DFT-HSE06 predicts that Li3OsBr8 (space group C222) has a calculated direct gap Eg^dir of 0.81 eV.

DFT-HSE06 gives In2Ba3O5Te (space group P4/mmm) a calculated direct gap Eg^dir of 0.70 eV, a calculated energy gap including spin-orbit interaction of 0.42 eV and a calculated minimum direct band gap with spin-orbit coupling of 0.42 eV.

DFT-HSE06 gives C8H16N6NiO4 (space group P2_1/c) a calculated direct gap Eg^dir of 4.58 eV and a calculated energy gap including spin-orbit interaction of 4.57 eV.

DFT-HSE06 gives ZrMo2O8 (space group P-31c) a calculated direct gap Eg^dir of 4.58 eV and a calculated energy gap including spin-orbit interaction of 4.45 eV.